Formula & Case & Functional & Remark & Reaction energy for dissociation at 0 K [eV] \\
\hline
gas-phase dissociation CH3CF=CH2⁺ → CH3CFCH⁺ + H & parent molecule: 2-fluoropropene & ωB97M-V//ωB97X-D3(BJ) & not checked against measurements & 4.40 \\
the gas-phase dissociation InMe(OiPr)⁻ → In(OiPr) + CH3⁻ & - & ωB97M-V//ωB97X-D3(BJ) & not checked against measurements & 2.40 \\
the gas-phase dissociation (SiF3)2O⁻ → SiF3O⁻ + SiF3 & parent molecule: hexafluorodisiloxane & ωB97M-V//ωB97X-D3(BJ) & not checked against measurements; the ion is at best metastable & 1.97 \\
HNCO⁻(g) → HNC(g) + O⁻(g) & parent molecule: isocyanic acid & ωB97M-V//ωB97X-D3(BJ) & not checked against measurements; the ion is at best metastable & 3.76 \\
gas-phase dissociation Mo(MeCp)(CO)⁻ → Mo(CO)⁻ + MeCp & - & ωB97M-V//ωB97X-D3(BJ) & not checked against measurements; a ground state's spin is unsure; spin-contaminated & 3.86 \\
Si(CF$_3$)Cl⁻(g) → Si(CF$_3$)(g) + Cl⁻(g) & - & ωB97M-V//ωB97X-D3(BJ) & not checked against measurements & 2.65 \\
the gas-phase dissociation SiH(NHtBu)⁺ → Si(NHtBu)⁺ + H & - & ωB97M-V//ωB97X-D3(BJ) & not checked against measurements & 1.35 \\
gas-phase dissociation InMe(OMe)⁻ → InMe + OCH3⁻ & - & ωB97M-V//ωB97X-D3(BJ) & not checked against measurements & 2.07 \\